DFT results

r2SCAN meta-GGA predicts that a (210)-oriented CdPtSr surface [No. 62] has a surface energy per unit area of 0.7 J/m2.
r2SCAN meta-GGA predicts that Rh2CaO4 [No. 62] has a crystal density of 6.79 g/cm3, an E_hull (compound itself excluded from the hull) of -45 meV/atom and a cohesive energy Ec of 5.12 eV atom⁻¹.